First-principles data

KPb2C2O6F (P6_3/mmc), atomically thin sheet, 1 layer
functional: rVV10
electron affinity: 2.29 eV

α-OsP4(010) surface, 18.7 Å film
functional: r2SCAN meta-GGA
electron affinity: 4.94 eV

W2MoCo3(110) surface (Pmm2), 8.5 Å film
functional: r2SCAN meta-GGA
density of states within about 0.2 eV of the Fermi level: 1.198 states/eV per atom

Cu3SbSe4 (P-43m), Bi substituting for Se, 1 in 16
functional: r2SCAN meta-GGA
substitution energy: 1.33 eV

Rh3Co (P63/mmc), Au substituting for Rh, 1 in 18
functional: r2SCAN meta-GGA
remark: doubtful: two programs disagree under PBEsol
substitution energy: 0.65 eV

Rh3Al (I4/mmm), Pb substituting for Al, 1 in 8
functional: DFT (PBEsol)
substitution energy: 2.43 eV

NbWS3Se (P3m1), P substituting for Se (site 1 of 2), 25% P
functional: r²SCAN+rVV10
lattice constant a: 3.285 Å
lattice constant c: 24.80 Å
mean distance from the doped site to its 3 nearest neighbours: 2.415 Å
change in volume per atom: -0.628 %

BaPtPdIn2(100) surface (P4/nmm), 4.7 Å film
functional: DFT (PBEsol)
surface energy: 0.73 J/m2